Crystal; System; Theory; Remark; Result
gaseous ClO3; name: chlorine trioxide; ωB97M-V//ωB97X-D3(BJ); -; "O 2p share of the orbital emptied by vertical ionization 68 %; Cl 3p share of the orbital emptied by vertical ionization 15 %; Cl 3s share of the orbital emptied by vertical ionization 10 %; share of the orbital emptied by vertical ionization that lies outside the free atoms' occupied shells 7 %; root-mean-square radius of the orbital emptied by vertical ionization 1.5 Å"
gaseous MeSO3H; name: methanesulfonic acid; ωB97M-V//ωB97X-D3(BJ); -; "O 2p share of the orbital emptied by vertical ionization 93 %; root-mean-square radius of the orbital emptied by vertical ionization 1.6 Å"
gaseous OCH2CF3; name: 2,2,2-trifluoroethoxyl radical; ωB97M-V//ωB97X-D3(BJ); -; "O 2p share of the orbital emptied by vertical ionization 72 %; C 2p share of the orbital emptied by vertical ionization 9 %; F 2p share of the orbital emptied by vertical ionization 8 %; H 1s share of the orbital emptied by vertical ionization 6 %; root-mean-square radius of the orbital emptied by vertical ionization 1.4 Å"
gaseous SnCl(OH)3; name: chlorotrihydroxotin; ωB97M-V//ωB97X-D3(BJ); -; "O 2p share of the orbital emptied by vertical ionization 89 %; Cl 3p share of the orbital emptied by vertical ionization 10 %; root-mean-square radius of the orbital emptied by vertical ionization 1.9 Å"
gaseous SbO2; name: antimony dioxide; ωB97M-V//ωB97X-D3(BJ); -; "O 2p share of the orbital emptied by vertical ionization 90 %; Sb 5s share of the orbital emptied by vertical ionization 4 %; root-mean-square radius of the orbital emptied by vertical ionization 1.4 Å"
gaseous butyrolactone; name: γ-butyrolactone; ωB97M-V//ωB97X-D3(BJ); -; "O 2p share of the orbital emptied by vertical ionization 80 %; C 2p share of the orbital emptied by vertical ionization 15 %; root-mean-square radius of the orbital emptied by vertical ionization 1.5 Å"
gaseous TeO2Br2; name: dibromodioxotellurium; ωB97M-V//ωB97X-D3(BJ); -; "O 2p share of the orbital emptied by vertical ionization 92 %; Br 4p share of the orbital emptied by vertical ionization 6 %; root-mean-square radius of the orbital emptied by vertical ionization 1.5 Å"
gaseous Cu(O2CH)2; name: bis(formato)copper; ωB97M-V//ωB97X-D3(BJ); spin-contaminated; "O 2p share of the orbital emptied by vertical ionization 62 %; Cu 3d share of the orbital emptied by vertical ionization 36 %; root-mean-square radius of the orbital emptied by vertical ionization 1.6 Å"
gaseous SiH3(OCH2CF3); name: (2,2,2-trifluoroethoxy)silane; ωB97M-V//ωB97X-D3(BJ); -; "O 2p share of the orbital emptied by vertical ionization 52 %; H 1s share of the orbital emptied by vertical ionization 28 %; C 2p share of the orbital emptied by vertical ionization 6 %; F 2p share of the orbital emptied by vertical ionization 5 %; Si 3p share of the orbital emptied by vertical ionization 4 %; root-mean-square radius of the orbital emptied by vertical ionization 1.8 Å"
gaseous AsO2H; name: hydridodioxoarsenic; ωB97M-V//ωB97X-D3(BJ); -; "O 2p share of the orbital emptied by vertical ionization 92 %; H 1s share of the orbital emptied by vertical ionization 5 %; root-mean-square radius of the orbital emptied by vertical ionization 1.2 Å"
gaseous Ge(OMe)2; name: dimethoxogermanium; ωB97M-V//ωB97X-D3(BJ); -; "O 2p share of the orbital emptied by vertical ionization 42 %; Ge 4s share of the orbital emptied by vertical ionization 25 %; Ge 4p share of the orbital emptied by vertical ionization 20 %; H 1s share of the orbital emptied by vertical ionization 5 %; C 2p share of the orbital emptied by vertical ionization 4 %; root-mean-square radius of the orbital emptied by vertical ionization 1.8 Å"
gaseous InH2(OH); name: dihydrido(hydroxo)indium; ωB97M-V//ωB97X-D3(BJ); -; "O 2p share of the orbital emptied by vertical ionization 57 %; H 1s share of the orbital emptied by vertical ionization 30 %; In 5p share of the orbital emptied by vertical ionization 8 %; root-mean-square radius of the orbital emptied by vertical ionization 1.8 Å"
gaseous YO(OH); name: hydroxooxoyttrium; ωB97M-V//ωB97X-D3(BJ); -; "O 2p share of the orbital emptied by vertical ionization 84 %; Y 4d share of the orbital emptied by vertical ionization 4 %; share of the orbital emptied by vertical ionization that lies outside the free atoms' occupied shells 7 %; root-mean-square radius of the orbital emptied by vertical ionization 1.3 Å"
gaseous HfF(OH)3; name: fluorotrihydroxohafnium; ωB97M-V//ωB97X-D3(BJ); -; "O 2p share of the orbital emptied by vertical ionization 99 %; root-mean-square radius of the orbital emptied by vertical ionization 2.0 Å"
gaseous Sn(OtBu)2; name: bis(tert-butoxo)tin; ωB97M-V//ωB97X-D3(BJ); -; "O 2p share of the orbital emptied by vertical ionization 44 %; Sn 5s share of the orbital emptied by vertical ionization 20 %; Sn 5p share of the orbital emptied by vertical ionization 17 %; C 2p share of the orbital emptied by vertical ionization 12 %; root-mean-square radius of the orbital emptied by vertical ionization 2.1 Å"
gaseous SiMe3(O2CH); name: (formato)trimethylsilane; ωB97M-V//ωB97X-D3(BJ); -; "O 2p share of the orbital emptied by vertical ionization 82 %; H 1s share of the orbital emptied by vertical ionization 10 %; C 2p share of the orbital emptied by vertical ionization 6 %; root-mean-square radius of the orbital emptied by vertical ionization 1.6 Å"
gaseous SiF3(OCH2CF3); name: trifluoro(2,2,2-trifluoroethoxy)silane; ωB97M-V//ωB97X-D3(BJ); -; "O 2p share of the orbital emptied by vertical ionization 55 %; F 2p share of the orbital emptied by vertical ionization 18 %; C 2p share of the orbital emptied by vertical ionization 15 %; H 1s share of the orbital emptied by vertical ionization 6 %; root-mean-square radius of the orbital emptied by vertical ionization 1.6 Å"
gaseous As(OEt)3; name: triethoxyarsine; ωB97M-V//ωB97X-D3(BJ); -; "O 2p share of the orbital emptied by vertical ionization 55 %; As 4p share of the orbital emptied by vertical ionization 19 %; As 4s share of the orbital emptied by vertical ionization 12 %; H 1s share of the orbital emptied by vertical ionization 7 %; C 2p share of the orbital emptied by vertical ionization 4 %; root-mean-square radius of the orbital emptied by vertical ionization 1.9 Å"
gaseous ZnCl(OiPr); name: chloro(isopropoxo)zinc; ωB97M-V//ωB97X-D3(BJ); -; "O 2p share of the orbital emptied by vertical ionization 73 %; C 2p share of the orbital emptied by vertical ionization 17 %; root-mean-square radius of the orbital emptied by vertical ionization 1.5 Å"
gaseous ZnCl(OEt); name: chloro(ethoxo)zinc; ωB97M-V//ωB97X-D3(BJ); -; "O 2p share of the orbital emptied by vertical ionization 73 %; H 1s share of the orbital emptied by vertical ionization 15 %; C 2p share of the orbital emptied by vertical ionization 5 %; root-mean-square radius of the orbital emptied by vertical ionization 1.4 Å"
gaseous MoO2Cl2(OH2); name: aquadichlorodioxomolybdenum; ωB97M-V//ωB97X-D3(BJ); -; "O 2p share of the orbital emptied by vertical ionization 95 %; root-mean-square radius of the orbital emptied by vertical ionization 1.6 Å"
gaseous Me2SO; name: dimethyl sulfoxide; ωB97M-V//ωB97X-D3(BJ); -; "O 2p share of the orbital emptied by vertical ionization 58 %; S 3p share of the orbital emptied by vertical ionization 20 %; C 2p share of the orbital emptied by vertical ionization 7 %; S 3s share of the orbital emptied by vertical ionization 6 %; share of the orbital emptied by vertical ionization that lies outside the free atoms' occupied shells 5 %; root-mean-square radius of the orbital emptied by vertical ionization 1.5 Å"
gaseous SeO2Br; name: bromodioxoselenium; ωB97M-V//ωB97X-D3(BJ); spin-contaminated; "O 2p share of the orbital emptied by vertical ionization 57 %; Br 4p share of the orbital emptied by vertical ionization 21 %; Se 4p share of the orbital emptied by vertical ionization 10 %; Se 4s share of the orbital emptied by vertical ionization 9 %; root-mean-square radius of the orbital emptied by vertical ionization 1.8 Å"
gaseous Lu(OH)3; name: trihydroxolutetium; ωB97M-V//ωB97X-D3(BJ); -; "O 2p share of the orbital emptied by vertical ionization 96 %; root-mean-square radius of the orbital emptied by vertical ionization 2.1 Å"